Calculated properties

Crystal, Symmetry, Case, Functional, Result
AgPt2 (001) surface, P2_1/m, 8.3 Å thick, r2SCAN+SOC, "near-Fermi-level density of states (DOS, window half-width ≈ 0.2 eV) 0.991 states/eV per atom"
MoV4 (0001) surface, R-3m, 8.7 Å thick, HSE12s, "near-Fermi-level density of states (DOS, window half-width ≈ 0.2 eV) 0.885 states/eV per atom"
AlRhFeHf (110) surface, F-43m, 6.5 Å thick, r²SCAN, "near-Fermi-level density of states (DOS, window half-width ≈ 0.2 eV) 0.562 states/eV per atom; spin polarisation near the Fermi level -9.17 %; maximum site-projected spin moment 2.335 μ_B"
Ni2PtCo3Fe4, P4mm, -, WC, "near-Fermi-level density of states (DOS, window half-width ≈ 0.2 eV) 0.854 states/eV per atom; spin polarisation near the Fermi level -60.30 %; maximum site-projected spin moment 2.769 μ_B"